[r²SCAN on r²SCAN+rVV10 geometries] clean RuAl(110) surface, C atom (bonded to H, 2 C and Mg; one of 2 alike) of intact adsorbed MgCp2, adsorbate coverage of 1.00 per nm² (remark: partly dissociated, with a bond stretched by over 18%; at best metastable, as a reacted form is lower): Bader charge of C (ground state) = -0.27 e, Bader charge of C (with the core hole, counting its charge) = -1.36 e, adsorbate's gain of Bader electrons with the core hole (which overstates the charge transfer) = 0.67
[r²SCAN-D4/SMD//B3LYP-D4 with no outer waters] H₂PO₄⁻ binding to [Sn(H₂PO₄)(H₂O)₄]⁺ in water to give [Sn(H₂PO₄)₂(H₂O)] with release of 3 H₂O, ligand, in any protonation state: phosphate (remark: the same calculation in ωB97M-V/SMD missed its lab check; the method's mean absolute error on like measurements is 10.1 log units): log10 of the binding constant at 25 °C = 10.5
[LAK on r²SCAN geometries] amorphous InGaZnO_x (In/Ga/Zn molar ratio 2/3/1), In atom (bonded to 4 O; to 5 O without the defect; 2.80 Å from the defect) at an O vacancy (charge 0; the missing O was bonded to 3 In and 1 Ga; nearest metals In at 1.7 Å, In at 2.3 Å, Ga at 2.5 Å, Ga at 2.8 Å and In at 2.8 Å) (remark: such values missed their lab check, which had only other elements; a learned potential made the glass): quadrupole coupling C_Q of ¹¹⁵In = -179 MHz
[HSE06-D3(BJ)//r²SCAN+rVV10] β-PbF₂ (111) facet, reaction Pb* + 2 F* + CO(g) → Pb vacancy + PbF2(CO)(g) at a top Pb atom (originally bonded to 7 F), 1.35 nm² surface cell (remark: not checked against measurements; the vacancy's form may be peculiar to r2SCAN+rVV10): overall reaction energy per atom removed = 3.01 eV
[ωB97M-V/SMD//B3LYP-D4 with no outer waters] [Co(C₁₀H₁₂N₂O₈)(OH)]3− in water, distorted octahedral, quartet, ligand bound by 2 amine N and 3 carboxyl O; ligand, in any protonation state: ethylenediaminetetraacetate: HOMO energy = -8.202 eV, LUMO energy (may be a diffuse state) = 0.978 eV, continuum solvation energy = -1482.2 kJ/mol, dipole moment (about the center of mass) = 13.48 D
[r²SCAN molecular dynamics] initially bare amorphous HfO₂, then with 7.5 HCl per nm² added, recoil ejection of HfCl4 from the surface, 4.046 eV outward recoil normal to the surface applied to all of HfCl₄ including shared ligands, one trajectory, 2 Hf-Cl and 2 Cl-Hf bonds to the surface, Hf 2.09 Å below the highest atom, A = 1.19 nm², T = 0 K (remark: may be off, as the trajectory didn't conserve energy well; a learned potential made the glass): magnetic moment within the HfCl4's atomic spheres (at 514.3 fs) = 0.00 μB, magnetic moment within the HfCl4's atomic spheres (at 625.3 fs) = 0.00 μB, magnetic moment within the HfCl4's atomic spheres (at 737.8 fs) = 0.00 μB
[HISS + one-dimensional multiphonon theory with HSE06 coupling] ZnO, Bi dopant on a Zn site, μ_tot(q = +3) = 0 μB, μ_tot(q = +2) = 1 μB (remark: one vibration describes it poorly; other routes probably dominate; the repulsion is overstated; such values missed their lab check badly, and real capture can be far faster): direct multiphonon capture cross-section at 300 K (hole capture at charge +2) = 1.1e-24 cm²
[HSE06] substitutional Si on an Hf site near the amorphous HfO₂/amorphous In₃GaZn₂O₈ interface, 6.2 Å from interface 1 in a-HfO₂, coordinated by 6 O (remark: one site in one model; shallow levels aren't counted): stable charge across the gap of amorphous In3GaZn2O8 = 0.00 e